DFT results

| crystal | space group | system | theory | remark | result |
|---|---|---|---|---|---|
| YNiSi | Pnma | r2SCAN-relaxed structure, b < a < c | PBEsol | - | a-axis ρ₀λ figure of merit in the constant-mean-free-path approximation 22.6 ×10⁻¹⁶ Ω m²; ρ₀λ product along b (constant mean free path approximation) 9.97 ×10⁻¹⁶ Ω m²; resistivity–mean free path product for transport along c, constant-λ approximation 21.8 ×10⁻¹⁶ Ω m²; ρ_0λ from the directionally averaged conductivity in the constant-mean-free-path approximation 15.7 ×10⁻¹⁶ Ω m² |
| the reactant complex of the gas-phase ligand exchange Ir(acac)(CO)2 + BH3 → IrH(CO)2 + BH2OC(CH3)(CHC(CH3)(O)) | - | singlet; acac: acetylacetonate | PBE0-D3(BJ)//ωB97X-D3(BJ) | not checked against measurements | 298 K enthalpy referenced to the isolated reactants -63.2 kJ/mol |
| amorphous SiO2 film surface with an areal OH density of 4.1/nm² | - | reaction O-H* + MoOF4 → O-MoOF3* + HF at a full inhibitor layer of bis(dimethylamino)dimethylsilane (bound by SiMe2(NMe2)2 + H* → SiC4H12N* + C2H7N; 2.1 per nm²), less one molecule per cell,, A = 1.45 nm², P = 10 Pa | transition-state theory on optB88-vdW//r²SCAN+rVV10 | not checked against measurements; one patch of a glass that a learned potential made; the reference layer relaxed to a lower form; the slab has a lower form; with estimated vibrations | log10(r_net / s⁻¹) per site at 250 °C, competing reactions neglected -0.3; log10(r_net / s⁻¹) per site at 400 °C, competing reactions neglected -0.4; log10(r_net / s⁻¹) per site at 550 °C, competing reactions neglected -0.4 |
| Si(110) with a full monolayer of H in on-top sites | - | gain peak (mostly the Si-H stretch of SiH bonded to three Si) in the infrared difference spectrum (after less before, reacting groups only, field normal to the surface, 20 cm-1 line width) of the step Si-H* + MoO2Cl2 → Si-MoO2Cl* + HCl, in-plane cell area of 1.3 nm² | r²SCAN+rVV10 | the product may have lower forms | harmonic frequency ω 2179 1/cm |
| the gas-phase dissociative ionization e⁻ + RhI(CO)3 → RhI(CO)2⁺ + CO + 2 e⁻ | - | - | r²SCAN-D4//ωB97X-D3(BJ) | not checked against measurements | reaction threshold energy from thermochemistry at 0 K 10.30 eV |
| platinum dialuminide (PtAl2) | Fm-3m | fluorite structure, (001)[100] shear, other stress components relaxed | r2SCAN | - | strain energy at 1.4% shear strain 0.5 meV/atom; strain energy at 3.5% shear strain 3.3 meV/atom; strain energy at 7% shear strain 12.2 meV/atom; strain energy at 8.8% shear strain 18.1 meV/atom |
| the gas-phase ion-pair formation e⁻ + TiCl2(NMe2)2 → TiCl(NMe2)2⁺ + Cl⁻ + e⁻ | - | - | PBE0-D3(BJ)//ωB97X-D3(BJ) | not checked against measurements | reaction threshold energy from thermochemistry at 0 K 7.46 eV |
| the gas-phase reaction Al(CH3CH2CH2CH2)(CH3)2 → AlH(CH3)2 + CH3CH2CHCH2 | - | - | rev-vdW-DF2//PBE0-D3(BJ) | the same calculation in ωB97M-V missed its lab check | enthalpy of reaction at 298 K 106.2 kJ/mol |
| wurtzite GaN | P63mc | vacancy of N, charge +3 | r2SCAN | such values missed their lab check, which had only other elements | initial-state contribution to the Ga 2p XPS binding-energy shift from the pristine crystal, averaged over 2 atoms 2.3 Å from the defect centre 2.08 eV; initial-state ΔE_B(Ga 2p), defective minus perfect crystal, for a single atom 2.4 Å from the defect centre (lower signed value of 2 site types there) 1.96 eV; initial-state chemical shift of the gallium 2p binding energy, referenced to the perfect lattice, for the atom with the higher value of 2 distinct kinds lying 2.4 Å from the centre of the defect 2.08 eV |
| atomic P on the Al/Co-terminated CoAl(110) surface | - | 1.5 P atoms/nm², most stable site | rev-vdW-DF2 | - | h_P above the clean-surface top atomic plane 1.53 angstrom; distance between P and the closest Co atom 2.16 angstrom; distance between P and the closest Al atom 2.60 angstrom; Bader charge on P -0.61 e |
| amorphous form of InGaZnO4 | - | Zn atom (bonded to 4 O; 3.52 Å from the defect) at an O vacancy (charge +2; the missing O was bonded to 2 In and 2 Zn; nearest metals Zn at 2.2 Å, In at 2.4 Å, In at 2.4 Å, Ga at 3.0 Å and Zn at 3.5 Å) | r2SCAN | such values missed their lab check; a learned potential made the glass; includes a lasting rearrangement of the glass | ⁶⁷Zn NQCC (C_Q) 14.9 MHz; electric field gradient asymmetry parameter 0.15 |
| transition state of the gas-phase reaction Si(CH3)3(N(CH3)2) + SiCl(OSiH3)3 → SiCl(CH3)3 + Si(OSiH3)3(N(CH3)2) | - | singlet path; second reactant: a molecular model of a chloride; surface modeled: silica | ωB97X-D3(BJ) | - | r(Si–N) for the bond being formed 1.82 angstrom; MBO(Si···N) for the bond being formed 0.86 |
| polar orthorhombic (Pca21) Hf0.5Zr0.5O2 with Nb on 6.25% of the cation sites and N on 3.12% of the anion sites | - | zero stress, one Hf15Zr15Nb2O62N2 special quasirandom structure (SQS) | PBEsol | not checked against measurements | Hill-averaged bulk modulus 211 GPa; shear modulus G (VRH) 107 GPa |
| Cl-terminated (-111) surface of monoclinic HfO2 with 9.2 Cl atoms per nm² | - | reaction Hf(py)* + 4 Cl* → Hf vacancy + HfCl4(py)(g) (py = pyridine) at a top Hf atom (originally bonded to 4 O and 3 Cl), surface area of 1.31 nm² per cell | HSE06-D3(BJ)//r²SCAN+rVV10 | not checked against measurements; includes the strain of a crowded layer; may include a rearrangement of the surface | energy to desorb the etch product 2.41 eV |
| amorphous form of Ga2O3 | - | O atom (bonded to 3 Ga; 2.28 Å from the defect) at interstitial H (charge -1; as H on metal; nearest metals Ga at 1.6 Å, Ga at 2.4 Å, Ga at 2.6 Å, Ga at 2.9 Å and Ga at 2.9 Å) | HSE06 on r²SCAN geometries | such values missed their lab check; a learned potential made the glass; the structure isn't a minimum in HSE06; usually not the lowest form at this charge | ¹⁷O C_Q 5.75 MHz |
| isolated Cu adatom at the A-type step (square microfacet) of Ru(0001) | - | - | transition-state theory on RPBE with PBEsol's prefactor | the same calculation in r2SCAN+rVV10 missed its lab check on barriers | on-terrace surface-diffusion hopping rate per path at 25 °C 4.9e+10 s⁻¹ |